Within hybrid DFT (HSE06), RbZnMoF6 in Imma is found to have a magnitude of the largest Mo magnetic moment within atomic spheres of 1.74 Bohr magnetons.
monoclinic Al2ScBa3O8 in #12 was studied in DFT (r2SCAN), where its 300 K effective density of valence-band states N_V equals 3.1e+20 per cm³, its energy separation to the next valence band of the same spin equals 0.00 eV and its ΔE to VB top of opposite spin equals 0.02 eV.
Within DFT (r2SCAN), hexagonal IrTi3Hf2 in #194 is found to have a density of states at the Fermi energy of 1.22 per eV per atom.
Within DFT (r2SCAN), cubic scandium in #225 is found to have a σ_abs/V for a small spherical nanoparticle in water at λ = 400–700 nm of 23 μm²/μm³ and a σ_abs/V for a small spherical nanoparticle in water at λ = 700–1350 nm of 7.6 μm²/μm³.
triclinic C14H32Br6P2Se in #2 was studied in r2SCAN+rVV10, where its valence-band separation E_v1 − E_v2 equals 0.72 eV.
Within r2SCAN+U, Sr2FeO3Cl in P4/nmm is found to have a B/G of 1.60, a v_l of 5.40 km/s, a transverse speed of sound of 3.15 km/s, an average sound velocity of 3.49 km/s, a T_D of 414 K and a κ_ph,min of 1.0 W/m·K.
hexagonal AlZnHf in #187 was studied in DFT (r2SCAN), where its average interband contribution to Im(ε) in the 800–2500 nm range equals 21.
Sc4Pd2CuAg in R-3m was studied in DFT (r2SCAN), where its interband contribution to ε_2 at 3 eV equals 6.9 and its interband contribution to ε_2 at 5 eV equals 9.6.